Relaxed structures from a DFT study of Zn on Ga's site at the Ga core of the Lomer edge dislocation in GaP (F-43m)

They can include metastable forms and reference structures, such as a clean host or a free molecule. Learned potentials proposed many of the starting structures, and made any amorphous part.

The defect in the dipole's cell (Ga279P280Zn, charge -1), relaxed in r2SCAN:
560
Lattice="19.1433 -19.3605 -1.9294 19.1434 19.3605 1.9258 0 0 15.4207" pbc="T T T"
Ga 19.171 -17.303 -0.001
P 17.367 -15.869 -0.001
P 21.185 -15.923 -0.002
Ga 19.655 -11.772 -0.002
Ga 23.491 -11.807 -0.001
Ga 15.907 -11.667 -0.001
Ga 12.146 -11.503 -0.001
P 25.492 -10.459 -0.002
P 21.592 -10.388 -0.001
P 10.208 -10.252 -0.001
P 14.077 -10.258 -0.001
P 17.821 -10.337 -0.002
Ga 8.299 -6.409 0.001
Ga 12.114 -6.404 -0.001
Ga 15.871 -6.313 0.003
Ga 19.587 -6.219 -0.002
Ga 23.447 -6.209 -0.002
Ga 27.378 -6.129 -0.002
Ga 31.324 -6.129 -0.002
P 10.204 -5.151 -0.008
P 6.46 -5.024 0
P 13.961 -5.03 0.004
P 17.655 -4.839 -0.003
P 21.467 -4.828 -0.001
P 25.354 -4.772 -0.002
P 33.348 -4.772 -0.002
P 29.351 -4.658 -0.002
Ga 9.007 -1.198 -0.013
Ga 11.431 -1.214 -0.012
Ga 5.334 -0.792 -0.003
Ga 15.082 -0.794 -0.007
Ga 1.474 -0.715 0
Ga 18.94 -0.715 -0.002
Ga 22.828 -0.67 -0.002
Ga 35.874 -0.67 -0.003
Ga 26.78 -0.575 -0.002
Ga 31.922 -0.575 -0.002
P 18.79 -18.649 1.927
Ga 21.397 -14.556 1.926
Ga 17.584 -14.507 1.926
P 23.406 -13.203 1.926
P 19.544 -13.142 1.926
P 15.837 -12.994 1.927
Ga 10.208 -8.961 1.928
Ga 14.066 -8.964 1.927
Ga 17.824 -8.999 1.928
Ga 21.596 -8.998 1.926
Ga 25.483 -9.028 1.926
P 8.273 -7.704 1.928
P 12.14 -7.701 1.926
P 15.951 -7.63 1.929
P 19.689 -7.59 1.926
P 23.53 -7.614 1.926
P 27.418 -7.566 1.926
Ga 10.208 -3.88 1.924
Ga 6.584 -3.716 1.927
Ga 13.835 -3.719 1.928
Ga 17.459 -3.483 1.926
Ga 21.281 -3.452 1.926
Ga 25.22 -3.373 1.926
Ga 33.482 -3.374 1.926
Ga 29.351 -3.225 1.926
P 8.453 -2.425 1.925
P 11.965 -2.429 1.933
P 4.923 -2.129 1.927
P 15.494 -2.129 1.925
P 19.282 -2.066 1.926
P 23.142 -2.034 1.926
P 35.56 -2.033 1.925
P 27.151 -1.929 1.926
P 31.552 -1.929 1.926
Ga 7.859 1.825 1.924
Ga 12.563 1.822 1.921
Ga 3.888 2.009 1.927
Ga 16.529 2.009 1.925
Ga 20.388 2.057 1.926
Ga 24.174 2.119 1.926
Ga 34.529 2.119 1.925
Ga 27.702 2.575 1.925
Ga 31.002 2.575 1.926
P 10.208 2.98 1.926
P 5.989 3.328 1.928
P 14.428 3.329 1.927
P 18.375 3.439 1.927
P 22.193 3.491 1.927
P 25.758 3.77 1.926
P 32.945 3.771 1.925
P 29.352 4.121 1.926
Ga 8.268 7.409 1.927
Ga 12.148 7.408 1.926
Ga 16.07 7.556 1.929
Ga 19.905 7.589 1.927
Ga 23.652 7.692 1.926
Ga 27.414 7.857 1.926
P 10.208 8.878 1.928
P 14.067 8.902 1.928
P 17.969 8.974 1.928
P 21.739 9.024 1.926
P 25.482 9.101 1.925
Ga 19.971 13.141 1.927
Ga 23.691 13.052 1.927
Ga 16.112 13.151 1.927
P 18.091 14.533 1.927
P 21.903 14.521 1.926
Ga 19.171 -17.302 3.855
P 17.367 -15.869 3.854
P 21.185 -15.922 3.854
Ga 19.657 -11.775 3.854
Ga 23.491 -11.807 3.854
Ga 15.907 -11.668 3.855
Ga 12.146 -11.504 3.855
P 25.492 -10.459 3.854
P 21.593 -10.389 3.854
P 10.208 -10.254 3.855
P 14.077 -10.259 3.855
P 17.823 -10.341 3.855
Ga 8.298 -6.413 3.855
Ga 12.118 -6.412 3.855
Ga 15.871 -6.312 3.855
Ga 19.589 -6.221 3.854
Ga 23.447 -6.209 3.854
Ga 27.378 -6.129 3.854
Ga 31.324 -6.129 3.854
P 10.207 -5.158 3.855
P 6.461 -5.024 3.855
P 13.958 -5.027 3.855
P 17.656 -4.84 3.854
P 21.467 -4.828 3.854
P 25.354 -4.772 3.854
P 33.348 -4.772 3.853
P 29.351 -4.658 3.854
Ga 8.999 -1.193 3.855
Ga 11.421 -1.195 3.855
Ga 5.33 -0.793 3.856
Ga 15.087 -0.795 3.855
Ga 1.474 -0.715 3.856
Ga 18.942 -0.716 3.854
Ga 22.828 -0.67 3.854
Ga 35.874 -0.67 3.853
Ga 26.78 -0.575 3.854
Ga 31.922 -0.575 3.853
P 7.428 0.514 3.856
P 12.989 0.514 3.855
P 3.522 0.664 3.856
P 16.894 0.664 3.854
P 20.769 0.711 3.854
P 24.656 0.784 3.854
P 34.047 0.785 3.853
P 28.231 1.293 3.853
P 30.472 1.294 3.854
Ga 10.208 4.441 3.855
Ga 6.151 4.709 3.856
Ga 14.267 4.709 3.855
Ga 18.163 4.805 3.854
Ga 21.976 4.852 3.854
Ga 25.66 5.094 3.853
Ga 33.043 5.094 3.853
Ga 29.352 5.369 3.853
P 8.248 5.966 3.855
P 12.168 5.965 3.855
P 16.154 6.159 3.855
P 20.016 6.22 3.854
P 23.722 6.365 3.853
P 27.418 6.573 3.853
P 31.284 6.573 3.853
Ga 10.208 10.322 3.855
Ga 14.076 10.332 3.855
Ga 17.965 10.364 3.855
Ga 21.737 10.364 3.854
Ga 25.492 10.394 3.854
P 16.029 11.747 3.855
P 23.611 11.735 3.854
P 12.141 11.795 3.855
P 19.871 11.772 3.855
Ga 18.278 15.908 3.855
Ga 22.1 15.879 3.854
P 20.277 17.295 3.854
P 18.79 -18.649 5.782
Ga 21.397 -14.556 5.782
Ga 17.583 -14.507 5.782
P 23.405 -13.203 5.781
P 19.544 -13.141 5.782
P 15.837 -12.994 5.783
Ga 10.208 -8.961 5.783
Ga 14.066 -8.964 5.783
Ga 17.824 -8.999 5.781
Ga 21.596 -8.999 5.782
Ga 25.483 -9.028 5.781
P 8.273 -7.704 5.783
P 12.14 -7.701 5.784
P 15.951 -7.63 5.781
P 19.689 -7.59 5.782
P 23.53 -7.614 5.781
P 27.418 -7.566 5.781
Ga 10.208 -3.88 5.786
Ga 6.584 -3.716 5.784
Ga 13.835 -3.719 5.782
Ga 17.459 -3.483 5.783
Ga 21.281 -3.452 5.782
Ga 25.22 -3.373 5.781
Ga 33.482 -3.374 5.781
Ga 29.351 -3.225 5.781
P 8.452 -2.425 5.785
P 11.965 -2.429 5.778
P 4.922 -2.129 5.785
P 15.494 -2.129 5.784
P 19.282 -2.066 5.783
P 23.142 -2.034 5.782
P 35.56 -2.033 5.781
P 27.151 -1.928 5.781
P 31.552 -1.929 5.781
Ga 7.859 1.825 5.787
Ga 12.563 1.822 5.789
Ga 3.888 2.009 5.785
Ga 16.529 2.009 5.784
Ga 20.388 2.057 5.782
Ga 24.174 2.119 5.782
Ga 34.529 2.119 5.78
Ga 27.702 2.575 5.781
Ga 31.002 2.575 5.781
P 10.208 2.98 5.784
P 5.989 3.328 5.783
P 14.428 3.329 5.783
P 18.375 3.439 5.782
P 22.193 3.491 5.782
P 25.758 3.771 5.781
P 32.945 3.771 5.781
P 29.352 4.121 5.781
Ga 8.268 7.409 5.784
Ga 12.148 7.408 5.784
Ga 16.07 7.556 5.781
Ga 19.904 7.587 5.782
Ga 23.651 7.691 5.781
Ga 27.413 7.856 5.781
P 10.208 8.878 5.783
P 14.067 8.901 5.782
P 17.968 8.974 5.781
P 21.738 9.023 5.781
P 25.481 9.099 5.781
Ga 19.971 13.141 5.782
Ga 23.69 13.051 5.782
Ga 16.112 13.151 5.783
P 18.092 14.533 5.782
P 21.904 14.521 5.782
Ga 19.17 -17.303 7.71
P 17.366 -15.869 7.709
P 21.183 -15.923 7.709
Ga 19.655 -11.773 7.71
Ga 23.491 -11.808 7.709
Ga 15.907 -11.667 7.71
Ga 12.146 -11.503 7.71
P 25.491 -10.459 7.709
P 21.592 -10.389 7.709
P 10.208 -10.252 7.712
P 14.077 -10.258 7.711
P 17.821 -10.337 7.711
Ga 8.299 -6.41 7.71
Ga 12.114 -6.404 7.711
Ga 15.871 -6.313 7.707
Ga 19.587 -6.219 7.71
Ga 23.447 -6.209 7.709
Ga 27.378 -6.129 7.709
Ga 31.324 -6.129 7.709
P 10.204 -5.151 7.718
P 6.46 -5.024 7.711
P 13.961 -5.03 7.706
P 17.655 -4.839 7.711
P 21.467 -4.828 7.709
P 25.354 -4.772 7.709
P 33.348 -4.773 7.708
P 29.351 -4.658 7.709
Ga 9.007 -1.198 7.723
Ga 11.43 -1.214 7.723
Ga 5.334 -0.792 7.714
Ga 15.082 -0.793 7.716
Ga 1.474 -0.715 7.712
Ga 18.94 -0.714 7.711
Ga 22.828 -0.67 7.71
Ga 35.874 -0.67 7.708
Ga 26.78 -0.575 7.709
Ga 31.922 -0.575 7.709
P 7.432 0.511 7.713
P 12.987 0.511 7.714
P 3.523 0.663 7.712
P 16.893 0.664 7.711
P 20.769 0.711 7.71
P 24.656 0.784 7.709
P 34.047 0.785 7.708
P 28.231 1.293 7.709
P 30.472 1.294 7.709
Ga 10.207 4.437 7.719
Ga 6.149 4.71 7.712
Ga 14.271 4.715 7.709
Ga 18.164 4.805 7.711
Ga 21.976 4.852 7.71
Ga 25.66 5.094 7.709
Ga 33.043 5.094 7.709
Ga 29.352 5.369 7.709
P 8.247 5.965 7.711
P 12.169 5.965 7.71
P 16.158 6.163 7.707
P 20.017 6.22 7.71
P 23.723 6.365 7.709
P 27.419 6.573 7.709
P 31.284 6.573 7.709
Ga 10.208 10.321 7.711
Ga 14.076 10.331 7.71
Ga 17.964 10.362 7.71
Ga 21.737 10.364 7.709
Ga 25.492 10.394 7.709
P 16.029 11.746 7.71
P 23.611 11.735 7.709
P 12.141 11.794 7.71
P 19.87 11.771 7.71
Ga 18.278 15.908 7.71
Ga 22.1 15.879 7.71
P 20.277 17.295 7.71
P 18.785 -18.649 9.637
Ga 21.396 -14.556 9.637
Ga 17.583 -14.507 9.637
P 23.405 -13.204 9.637
P 19.543 -13.141 9.637
P 15.836 -12.994 9.638
Ga 10.209 -8.956 9.639
Ga 14.065 -8.96 9.638
Ga 17.82 -8.994 9.638
Ga 21.595 -8.998 9.637
Ga 25.482 -9.028 9.636
P 8.274 -7.699 9.64
P 12.141 -7.697 9.639
P 15.947 -7.623 9.639
P 19.688 -7.589 9.638
P 23.529 -7.614 9.637
P 27.417 -7.566 9.636
Ga 10.215 -3.85 9.643
Ga 6.595 -3.707 9.635
Ga 13.812 -3.707 9.623
Ga 17.451 -3.476 9.638
Ga 21.279 -3.451 9.637
Ga 25.22 -3.373 9.636
Ga 33.481 -3.374 9.636
Ga 29.351 -3.225 9.636
P 4.921 -2.13 9.64
P 15.487 -2.127 9.643
P 19.281 -2.066 9.638
P 23.142 -2.034 9.637
P 35.559 -2.034 9.636
P 27.151 -1.929 9.636
P 31.551 -1.929 9.636
Ga 7.853 1.822 9.649
Ga 3.886 2.009 9.641
Ga 16.53 2.01 9.641
Ga 20.389 2.058 9.638
Ga 24.175 2.119 9.637
Ga 34.528 2.119 9.636
Ga 27.702 2.575 9.636
Ga 31.002 2.575 9.637
P 10.207 2.974 9.641
P 5.985 3.328 9.637
P 14.436 3.336 9.63
P 18.377 3.438 9.637
P 22.194 3.491 9.637
P 25.759 3.771 9.637
P 32.944 3.771 9.636
P 29.352 4.121 9.636
Ga 8.267 7.408 9.639
Ga 12.148 7.406 9.639
Ga 16.069 7.553 9.638
Ga 19.905 7.588 9.637
Ga 23.652 7.692 9.637
Ga 27.414 7.857 9.637
P 10.208 8.877 9.638
P 14.067 8.901 9.638
P 17.968 8.972 9.638
P 21.739 9.024 9.637
P 25.482 9.101 9.638
Ga 19.971 13.141 9.637
Ga 23.691 13.052 9.636
Ga 16.112 13.15 9.638
P 18.091 14.533 9.637
P 21.903 14.521 9.638
P 8.45 -2.407 9.66
P 11.966 -2.411 9.651
Ga 12.578 1.818 9.655
Ga 19.17 -17.303 11.564
P 17.365 -15.869 11.565
P 21.183 -15.923 11.564
Ga 19.655 -11.772 11.565
Ga 23.491 -11.808 11.564
Ga 15.906 -11.667 11.565
Ga 12.146 -11.502 11.565
P 25.491 -10.459 11.564
P 21.592 -10.389 11.564
P 10.208 -10.251 11.566
P 14.077 -10.257 11.565
P 17.82 -10.337 11.565
Ga 8.303 -6.401 11.566
Ga 12.118 -6.397 11.565
Ga 15.859 -6.299 11.565
Ga 19.585 -6.217 11.564
Ga 23.446 -6.209 11.564
Ga 27.377 -6.129 11.564
Ga 31.324 -6.129 11.564
P 10.208 -5.145 11.566
P 6.463 -5.017 11.566
P 13.952 -5.008 11.565
P 17.653 -4.837 11.565
P 21.466 -4.827 11.564
P 25.354 -4.772 11.564
P 33.348 -4.772 11.564
P 29.351 -4.658 11.564
Zn 11.464 -1.165 11.566
Ga 9.088 -1.121 11.565
Ga 5.332 -0.788 11.566
Ga 15.062 -0.772 11.565
Ga 1.47 -0.713 11.566
Ga 18.941 -0.712 11.565
Ga 22.829 -0.67 11.564
Ga 35.872 -0.67 11.563
Ga 26.781 -0.575 11.564
Ga 31.921 -0.575 11.564
P 7.408 0.506 11.566
P 13 0.527 11.566
P 3.515 0.661 11.567
P 16.898 0.66 11.565
P 20.773 0.71 11.565
P 24.658 0.784 11.565
P 34.045 0.785 11.563
P 28.231 1.293 11.564
P 30.472 1.294 11.564
Ga 10.206 4.435 11.566
Ga 6.149 4.708 11.566
Ga 14.269 4.705 11.565
Ga 18.164 4.805 11.565
Ga 21.976 4.852 11.565
Ga 25.661 5.094 11.564
Ga 33.042 5.095 11.564
Ga 29.352 5.369 11.564
P 8.246 5.965 11.566
P 12.169 5.962 11.566
P 16.155 6.158 11.565
P 20.017 6.22 11.565
P 23.723 6.366 11.564
P 27.419 6.573 11.564
P 31.284 6.574 11.564
Ga 10.208 10.321 11.566
Ga 14.076 10.331 11.565
Ga 17.964 10.362 11.565
Ga 21.739 10.366 11.565
Ga 25.494 10.398 11.565
P 16.029 11.746 11.565
P 23.613 11.737 11.565
P 12.141 11.794 11.565
P 19.871 11.771 11.565
Ga 18.277 15.909 11.565
Ga 22.101 15.881 11.565
P 20.275 17.295 11.565
P 18.79 -18.649 13.492
Ga 21.396 -14.555 13.491
Ga 17.583 -14.507 13.492
P 23.405 -13.203 13.492
P 19.543 -13.141 13.492
P 15.836 -12.994 13.493
Ga 10.209 -8.956 13.493
Ga 14.065 -8.96 13.492
Ga 17.82 -8.994 13.492
Ga 21.595 -8.998 13.492
Ga 25.482 -9.028 13.491
P 8.274 -7.699 13.492
P 12.141 -7.697 13.491
P 15.947 -7.622 13.491
P 19.688 -7.589 13.492
P 23.529 -7.614 13.491
P 27.417 -7.566 13.491
Ga 10.216 -3.85 13.488
Ga 6.596 -3.707 13.496
Ga 13.813 -3.707 13.507
Ga 17.451 -3.476 13.491
Ga 21.279 -3.451 13.492
Ga 25.22 -3.373 13.491
Ga 33.481 -3.373 13.491
Ga 29.351 -3.225 13.491
P 8.45 -2.407 13.47
P 11.966 -2.411 13.481
P 4.922 -2.13 13.493
P 15.487 -2.127 13.487
P 19.281 -2.066 13.492
P 23.143 -2.034 13.492
P 35.559 -2.034 13.491
P 27.151 -1.929 13.492
P 31.551 -1.929 13.491
Ga 7.854 1.822 13.483
Ga 12.578 1.818 13.476
Ga 3.886 2.009 13.492
Ga 16.53 2.01 13.489
Ga 20.389 2.058 13.492
Ga 24.175 2.119 13.492
Ga 34.528 2.119 13.49
Ga 27.702 2.575 13.491
Ga 31.002 2.575 13.491
P 10.207 2.974 13.491
P 5.985 3.328 13.495
P 14.436 3.336 13.501
P 18.377 3.438 13.493
P 22.194 3.491 13.492
P 25.759 3.771 13.492
P 32.944 3.771 13.491
P 29.352 4.121 13.491
Ga 8.267 7.408 13.492
Ga 12.148 7.407 13.492
Ga 16.069 7.553 13.493
Ga 19.905 7.588 13.492
Ga 23.652 7.692 13.492
Ga 27.414 7.858 13.492
P 10.208 8.877 13.493
P 14.067 8.901 13.493
P 17.968 8.972 13.493
P 21.739 9.024 13.492
P 25.482 9.102 13.492
Ga 19.972 13.142 13.492
Ga 23.696 13.057 13.492
Ga 16.112 13.151 13.493
P 18.092 14.533 13.493
P 21.904 14.522 13.492
P 7.432 0.511 15.419
P 12.987 0.51 15.417
P 3.523 0.663 15.421
P 16.893 0.663 15.419
P 20.769 0.711 15.419
P 24.656 0.784 15.42
P 34.047 0.785 15.418
P 28.231 1.293 15.419
P 30.472 1.294 15.419
Ga 10.207 4.437 15.413
Ga 6.149 4.71 15.42
Ga 14.272 4.715 15.421
Ga 18.164 4.806 15.42
Ga 21.976 4.852 15.42
Ga 25.661 5.094 15.419
Ga 33.043 5.095 15.419
Ga 29.352 5.369 15.419
P 8.247 5.965 15.421
P 12.169 5.965 15.421
P 16.158 6.163 15.423
P 20.017 6.22 15.42
P 23.723 6.366 15.419
P 27.419 6.573 15.419
P 31.284 6.574 15.418
Ga 10.208 10.321 15.42
Ga 14.076 10.332 15.42
Ga 17.964 10.362 15.42
Ga 21.739 10.366 15.419
Ga 25.494 10.398 15.419
P 16.029 11.746 15.421
P 23.613 11.738 15.419
P 12.141 11.794 15.421
P 19.871 11.771 15.42
Ga 18.277 15.909 15.42
Ga 22.101 15.881 15.42
P 20.275 17.295 15.42
